## MoO$_{2}$ adsorbed on Mo(110) with an Si precoverage of 16.9 nm⁻², lateral cell area: 1.12 nm²
rev-vdW-DF2 results
remark: this method missed its lab check on clean surfaces
adsorption energy, with more negative values meaning stronger binding: -4.83 eV

## one Mo atom on free-standing monolayer 1H-MoS2 with a vacancy of one Mo and all its six S neighbours
rev-vdW-DF2 on r2SCAN+rVV10 geometries results
remark: not checked against measurements; the empty opening is metastable; leaving the opening costs more
penetration barrier through the sheet from the landing site: 0.70 eV

## hafnium-doped, cation-deficient GaN, hexagonal BN-like polymorph with planarity enforced, 12.5% dopant and 4.17% compensating vacancies on cation sites, cell and ions relaxed to zero stress, single Ga$_{40}$Hf$_{6}$N$_{48}$ SQS cell
r2SCAN+rVV10 results
remark: not checked against measurements
a lattice parameter: 3.352 Å
lattice constant c: 4.692 Å

## W [Im$\bar{3}$m, cubic], Al_W at the (112) CTB
PBEsol on r2SCAN geometries results
remark: not checked against measurements
segregation energy at the site closest to the fault plane (negative = bound): 0.092 eV
minimum segregation energy among sites near the fault, negative if attractive: -0.125 eV

## gas-phase reaction GaBr3 + NH3 → GaBr2(NH2) + HBr
transition-state theory on CCSD(T)//ωB97M-V results
remark: not checked against measurements; the saddle lies below the separated products; the barrier from the reactants' complex may be much higher
log10(k′/s⁻¹), with k′ the pseudo-first-order rate constant at 100 Pa co-reactant and 200 °C: -2.7
log10(k′/s⁻¹), with k′ the pseudo-first-order rate constant at 100 Pa co-reactant and 300 °C: -1.7
log10(k′/s⁻¹), with k′ the pseudo-first-order rate constant at 100 Pa co-reactant and 400 °C: -1.0

## gaseous RuH(cymene)(OH), cymene: p-cymene
ωB97X-D3(BJ) results
dipole moment: 3.69 D

## a-Al$_{2}$O$_{3}$ with a surface OH coverage of 7.2 per nm², reaction O-H* + HfCl4 → O-HfCl3* + HCl at a full inhibitor layer of aniline (bound by aniline + OH* → C6H6N* + H2O; 4.5 per nm²), less one molecule per cell,, 10 Pa gas pressure, 1.11 nm² cell
transition-state theory on rev-vdW-DF2//r2SCAN+rVV10 results
remark: not checked against measurements; a higher saddle may lie on the way; from a constrained structure, not a true saddle; one patch of a glass that a learned potential made; the slab has a lower form; with estimated vibrations
log10 of the net rate per site in s⁻¹ at 150 °C, for this reaction in the absence of competing ones: 1.0
log10 of the net rate per site in s⁻¹ at 250 °C, for this reaction in the absence of competing ones: 0.9
log10 of the net rate per site in s⁻¹ at 350 °C, for this reaction in the absence of competing ones: 0.7

## gaseous HfCl3(StBu), name: (tert-butanethiolato)trichlorohafnium
ωB97M-V//ωB97X-D3(BJ) results
ΔE for cation relaxation from the neutral equilibrium structure: -0.40 eV
energy of the relaxed anion relative to the anion at the neutral geometry: -0.28 eV